Computed values

We ran r²SCAN on Mo solute at the Σ5(310)[001] STGB in fcc Ir (solute at its minimum-energy site, area per solute 0.94 nm²) and found that its nearest Ir neighbour distance from the Mo solute is 2.62 Å, its Bader charge of the Mo solute is 1.26 e and its site volume of the Mo solute from Voronoi tessellation is 14.0 Å3.